ωB97M-V//r2SCAN+rVV10 predicts that the reaction O-[C4H12NSi]* + HfCl4 → O-HfCl3* + [C4H12NSi]Cl at a full inhibitor layer of bis(dimethylamino)dimethylsilane (bound by SiMe2(NMe2)2 + H* → SiC4H12N* + C2H7N; 2.1 per nm²) on amorphous SiO2 surface bearing 4.1 OH groups per nm² (slab cell with a surface area of 1.45 nm²) (remark: not checked against measurements; from a constrained structure, not a true saddle; one patch of a glass that a learned potential made; the slab has a lower form) has a transition-state energy (relative to the separated reactants) of 0.09 eV and an activation barrier (from the adsorbed state) of 1.45 eV.